Computed values

1. HgZn7S6Se2 (space group Cm), neutral Zn antisite on the S site (site 5 of 6), 32 atoms per supercell, pure elements as reference: PBEsol (remark: doubtful: it includes the strain energy of another functional's geometry) formation energy 4.23 eV
2. AlB2-type NbB2, neutral B monovacancy, Nb-rich environment, 24 atoms per supercell: PBE (remark: doubtful: it includes the strain energy of another functional's geometry) formation energy -0.72 eV
3. O1-NiO2 (space group P-3m1), neutral interstitial F, Ni-rich environment, 27 atoms per supercell: LDA (remark: doubtful: it includes the strain energy of another functional's geometry) formation energy 0.93 eV
4. HfZrO4 (space group P21/m), neutral Hf monovacancy, 24 atoms per supercell, pure elements as reference: PET-OMat-S+D3(BJ) (machine-learned potential) formation energy 14.23 eV